{"formula": "bare W(110) versus amorphous Si3N4 with 4.3 NH2 and 4.3 NH per nm²", "case": "initial uptake of tetrakis(ethylmethylamido)hafnium after the inhibitor aniline (100 Pa; a full layer wherever it stays), precursor at 10 Pa", "xc": "transition-state theory on optB88-vdW//r2SCAN+rVV10 (no better than guessing on published processes)", "remark": "r2SCAN+rVV10 missed its lab check on sticking probabilities; first steps on ideal surfaces, not a film's selectivity; one patch of a glass that a learned potential made; the slab has a lower form; this approach missed its lab check on selectivity; uptake on W(110) is rough", "log10(R_W(110)/R_Si3N4) for uptake at 150 °C": -1.4, "log10(R_W(110)/R_Si3N4) for uptake at 250 °C": -3.0, "log10(R_W(110)/R_Si3N4) for uptake at 350 °C": -3.1}